First-principles data

Q: What does r2SCAN-L give for SnZr3 (Pm-3m, cubic)?
A: The D(E) averaged from about 0.2 eV below to about 0.2 eV above E_F is 1.202 states/eV per atom and the average band velocity magnitude at E_F is 2.870 10⁵ m/s.

Task: estimate the r2SCAN+D3(BJ)-ATM result for Ag2Rh5 (I4/mmm, tetragonal) ([001] axis strained uniaxially by +3%).
Answer: D(E) averaged from about 0.2 eV below to about 0.2 eV above E_F 1.109 states/eV per atom, total energy per atom referenced to zero strain 7.243 meV/atom and uniaxial stress (tension positive) 5.275 GPa

Task: estimate the HISS result for CNRuTi3 (Amm2, orthorhombic).
Answer: D(E) averaged from about 0.2 eV below to about 0.2 eV above E_F 0.402 states/eV per atom

Task: estimate the r2SCAN+SOC result for CO3Rb (R-3c, rhombohedral) ((11-20) biaxial strain, ε_∥ = -3.6%, ε_⊥ = 0) (remark: doubtful: the average over energy may be far from the value at the Fermi level itself, and can even change the other way).
Answer: D(E) averaged from about 0.2 eV below to about 0.2 eV above E_F 1.092 states/eV per atom

Q: What does DFT-LDA give for HfPdIn (Cmcm)?
A: The D(E) averaged from about 0.2 eV below to about 0.2 eV above E_F is 0.586 states/eV per atom.

Q: What does DFT (PBEsol) give for GaOSc3 (Pm-3m, cubic) (lattice fixed to that of Sc3AlO)?
A: The D(E) averaged from about 0.2 eV below to about 0.2 eV above E_F is 0.607 states/eV per atom.

Q: What does DFT-LDA give for AlMo2 (Cmcm, orthorhombic)?
A: The D(E) averaged from about 0.2 eV below to about 0.2 eV above E_F is 0.541 states/eV per atom.

Task: estimate the LAK result for Al3Ir2Sc (P6/mmm, hexagonal).
Answer: D(E) averaged from about 0.2 eV below to about 0.2 eV above E_F 0.586 states/eV per atom